DFT results

r2SCAN+rVV10 run on BaPt3ZnSi4 (Cmcm) finished: E_form = -0.68 eV/atom
r2SCAN+rVV10 run on orthorhombic HoScO2Cl2 (Pmmn) finished: E_form = -3.41 eV/atom
HSE run on monoclinic RbLaMg4As4 (C2/c) finished: theoretical band gap = 1.74 eV
r2SCAN+D4 run on TaTeI3 (C2/m) finished: maximum local magnetic moment = 0.06 μ_B, saturation magnetization = 0.00 T, absolute spin polarisation at the Fermi level = 19 %, energy gain of the FM state over the most stable alternative spin configuration = 1 meV per magnetic atom
HSE run on tetragonal Bi2Ti2O5Se2 (I4/mmm) finished: volume per atom = 17.6 Å³/atom
GGA-PBE run on tetragonal DyPtCuGe2 (P4/nmm) finished: rigidity modulus = 35.7 GPa, Young's modulus = 97 GPa
an optimally tuned hybrid with spin-orbit coupling run on orthorhombic CsAuTe (Pnma) finished: theoretical band gap = 3.01 eV
r²SCAN run on inverse perovskite LiSrH3 (Pm-3m) finished: volumetric mass density = 2.96 g/cm^3, signed distance to the hull of all other phases (positive above) = -23 meV/atom, crystal binding energy relative to isolated atoms = 2.68 eV/atom [observed: density = 2.877 g/cm³ (perovskite, X-ray powder diffraction)]
r2SCAN+U run on triclinic Na3Mn2O5 (P-1) finished: signed distance to the hull of all other phases (positive above) = 36 meV/atom
r²SCAN run on monoclinic Ag2CoF6 (Pc) finished: E_form = -1.66 eV/atom
r²SCAN run on monoclinic Cs3FeAuO4 (C2/c) finished: net magnetization = 0.00 μB/atom
r²SCAN run on PdHgPb (I4/mmm) finished: E_form = -0.21 eV/atom
DD-r2SCANH with spin-orbit coupling run on Pb3Mg3HfO6(SO4)2 (P321) finished: theoretical band gap = 5.73 eV
r²SCAN run on hexagonal EuIr5 (P6/mmm) finished: E_form = -0.16 eV/atom
r²SCAN run on hexagonal W7Os3B2C6 (P-6m2), no spin finished: volume per atom = 10.9 Å³/atom
r²SCAN run on tetragonal B4CO4 (I-4) finished: E_form = -1.84 eV/atom